Calculated properties

1. α-cristobalite SiO2(101) with 4.9 single silanols per nm², reaction O-SiH3* + NH3 → O-SiH2(NH2)* + H2 (co-reactant's ligand exchange; following O-H* + SiH3(NiPr2) → O-SiH3* + HNiPr2; the grafted Si is bonded to one O of the surface), 1.63 nm² cell: r2SCAN+rVV10 lower bound on the imaginary frequency of the transition state 755 cm-1